With DD-PBE0 on HSE06 geometries, we obtain for Mo on Al's site in α-Al2O3 (space group R-3c) (charge -1, spin 1, about C3 symmetry, nucleus: O with 3 Al at 1.80 to 2.00 Å and 1 Mo at 2.12 Å, 2.12 Å from the atom with the most spin, mean of 3 alike) an isotropic part of the ¹⁷O hyperfine tensor of 1.20 MHz, a ¹⁷O dipolar hyperfine coupling T (A∥ = a_iso + 2T) of -1.68 MHz, a ¹⁷O NQCC of 2.45 MHz and a net unpaired spin inside the atomic Voronoi polyhedron of 0.046 electrons. With PBEsol on HSE06 geometries, we obtain for the Nb–Sn complex (Nb_Hf–Sn_Hf) in m-HfO₂ (charge 0, spin 1/2, about C1 symmetry, nucleus: Sn with 7 O at 2.03 to 2.36 Å, part of the defect, 3.4 Å from the atom with the most spin) a net unpaired spin inside the atomic Voronoi polyhedron of 0.047 electrons. Calculations on the reaction N-H* + WF6 → N-WF5* + HF (first ligand exchange) on β-Si3N4(10-10) with 4.5 NH2 and 4.5 NH per nm² (1.32 nm² cell) with r²SCAN+rVV10 yield an E_HOMO (slab, vs. vacuum, before reaction) of -4.84 eV and a vacuum-aligned lowest empty level of the slab before the surface reaction of -0.72 eV. Calculations on the etch step (*Ge)Ge(OH)3 + H2O(g) + NH3(g) → *GeH + Ge(OH)4(g) + NH3(g) (H2O breaking the last Ge-Ge back bond, with NH3 as the proton's relay; once the site has reacted with 2 H2O) on Ge(100)-(2×1), with one H on each dimer atom (1.28 nm² cell) with r²SCAN+rVV10 (remark: may include the relief of strain in an etched pit) yield a newly formed Ge–H bond distance in the product state of 1.54 Å. Calculations on the band of the antisymmetric Si-O stretch of O bonded to two Si (one mode per cell) at the reacting site before the step O-SiMe3* + BCl3 → O-BCl2* + SiMe3Cl (earlier: SiMe3(NMe2) binds at O-H and loses NMe2 as HNMe2) on α-cristobalite SiO₂(101) surface with 4.9 single silanol groups per nm² (supercell cross-section 1.6 nm²) with PBEsol yield an average bond length for the stretching mode of 1.637 Å. With PBEsol, we obtain for Sn/Ir(100), single adatom at a close-packed step (remark: the same calculation in r2SCAN+rVV10 missed its lab check on metal adatoms) an adsorption energy at the base of the step, with respect to an isolated atom (negative means binding) of -6.149 eV. Calculations on an N atom (in C8H20N2OTa; bonded to C and Ta; accepting an H bond from O) of the adsorbed product of the step O-Ta(NtBu)(NEt2)2* + H2O → O-Ta(NtBu)(NEt2)(OH)* + HNEt2 (earlier: Ta(NtBu)(NEt2)3 binds at O-H and loses NEt2 as HNEt2) on (0001)-oriented hexagonal La₂O₃ with a hydroxylated surface carrying 10.0 OH sites per nm² (surface concentration Γ = 0.83 nm⁻²) with r²SCAN+rVV10 (remark: one of several forms of this termination; the surface is metastable, as it has a lower form; the product may have lower forms) yield an interatomic distance between bonded N and C atoms of 1.44 Å, an interatomic distance between bonded N and Ta atoms of 1.82 Å, a H···A contact length of the accepted hydrogen bond (D = O) of 2.03 Å and a height relative to the topmost heavy atom of the surface before adsorption of 2.3 Å. With PBEsol, we obtain for randomly placed I atoms on Mo sites in cubic Mo (space group Im3̄m) (3.0 for every 100 atomic sites of the perfect crystal) an atomic RMSD from ideal lattice sites of 0.04 Å and a maximum principal strain of any cell against the equal-volume ideal crystal, uncertainty up to 2 percentage points of 0.1 %. With transition-state theory with Eckart tunneling on ωB97M-V//ωB97X-D3(BJ), we obtain for the gas-phase ligand exchange Ga(CH3)3 + Si(CH3)3(N(CH3)2) → Ga(N(CH3)2)(CH3)2 + Si(CH3)4 (remark: not checked against measurements) a log₁₀ reaction probability per collision (100 °C, high-pressure limit) of -23.8, a log₁₀ reaction probability per collision (200 °C, high-pressure limit) of -20.5, a log₁₀ reaction probability per collision (300 °C, high-pressure limit) of -18.3 and a log₁₀ reaction probability per collision (400 °C, high-pressure limit) of -16.7. With r²SCAN, we obtain for the 84 O atoms in amorphous In-Zn oxide (In:Zn = 1:2) (defect-free, quenched sample 4) (remark: such values missed their lab check; a learned potential made the glass) a mean absolute C_Q(¹⁷O) (all sites) of 2.64 MHz, an average absolute ¹⁷O NQCC (C_Q) across the 12 sites bonded to 3 metal cations of 3.90 MHz, an average absolute ¹⁷O NQCC (C_Q) across the 68 sites bonded to 4 metal cations of 2.41 MHz and an average absolute ¹⁷O NQCC (C_Q) across the 4 sites bonded to 5 metal cations of 2.64 MHz. With r²SCAN, we obtain for an Si₂=N• dangling bond with added H near the polar-face Si₃N₄/GaN interface (4.6 Å from the N-face GaN (0001̄) interface (interface 2) into the amorphous Si₃N₄) (remark: one site in one model; shallow levels aren't counted; a lower structure may be missing; a form with H as a separate proton is probably lower) a thermodynamically stable charge state for all Fermi levels in the GaN gap of 0.00 e. With ωB97M-V/C-PCM//B3LYP-D4, we obtain for the Si-N cleavage reaction in silicon nitride wet etching by aqueous H₂F₃⁻ (model cluster Si(NHSiH₃)(NH₂)₂-NH₂) (associative pathway, 3 additional explicit waters, etchant concentration 1 mol/L) (remark: this method missed its lab check; the change with temperature is unreliable; ωB97M-V's Si-N barriers are far below those from measured etch rates) a common logarithm of the transition-state theory (TST) rate per bond per second in 1 molar etchant at 80 °C of 6.2.